Calculated properties

crystal  case  method  remark  result
near-interface V_Ga at HfO₂/GaN(0001)  0.9 Å into the GaN from interface 1, the Ga face, (0001), of GaN against HfO2, at a site bonded to 3 N + 1 O  r²SCAN  one site in one model; the same calculation in HSE06 missed its lab check  -2/-3 trap level above the GaN valence band edge 1.58 eV
a Ga vacancy near the interface of pseudomorphic Al0.5Ga0.5N on GaN(0001)  1.6 Å into the Al0.5Ga0.5N from interface 1, the Ga face, (0001), of GaN against Al0.5Ga0.5N, at a site bonded to 4 N  r²SCAN  one site in one model; the same calculation in HSE06 missed its lab check  0/-1 trap level above the GaN valence band edge 0.88 eV; -1/-2 trap level above the GaN valence band edge 1.29 eV; -2/-3 trap level above the GaN valence band edge 1.67 eV
Al vacancy near the interface of pseudomorphic Al₀.₂₅Ga₀.₇₅N on GaN(0001)  4.2 Å into the Al0.25Ga0.75N from interface 1, the Ga face, (0001), of GaN against Al0.25Ga0.75N, at a site bonded to 4 N  r²SCAN  one site in one model; a metastable level in HSE06; the defect moves or rebonds away from this site; the same calculation in HSE06 missed its lab check  +3/0 trap level above the GaN valence band edge 0.16 eV
N vacancy with added F near the interface of Si₃N₄ on the polar faces of GaN  1.4 Å into the amorphous Si3N4 from interface 2, the N face, (000-1), of GaN against Si3N4  HISS  one site in one model; the same calculation in HSE06 missed its lab check  +2/0 trap level above the GaN valence band edge 2.19 eV
interstitial O near the interface of SiO₂ with GaN of either polarity  5.1 Å into the GaN from interface 2, the N face, (000-1), of GaN against SiO2, bonded to 4 Ga at charge +2, bonded to 3 Ga at charge -2  HSE  one site in one model; a metastable level; this method missed its lab check  -1/-2 trap level above the GaN valence band edge 2.21 eV; trap depth below the GaN conduction band edge, -1/-2 transition 1.00 eV; Fermi level above the amorphous SiO₂ VBM at which charge states -1 and -2 have equal formation energy 3.29 eV; E_C − E_t (-1/-2, a-SiO₂) 4.19 eV
near-interfacial nitrogen vacancy in the Al₂SiO₅/GaN(0001) system  4.1 Å into the GaN from interface 1, the Ga face, (0001), of GaN against Al2SiO5, at a site bonded to 4 Ga  TASK  one site in one model; one charge is only metastable; the same calculation in HSE06 missed its lab check  +3/+2 trap level above the GaN valence band edge -0.04 eV; +3/+1 trap level above the GaN valence band edge -0.11 eV; +2/+1 trap level above the GaN valence band edge -0.18 eV
complex of one nitrogen vacancy and 2 hydrogen atoms near the interface of Al₂O₃ on GaN(0001)  4.1 Å into the GaN from interface 1, the Ga face, (0001), of GaN against Al2O3  r²SCAN  one site in one model; the same calculation in HSE06 missed its lab check  +3/+1 trap level above the GaN valence band edge 0.30 eV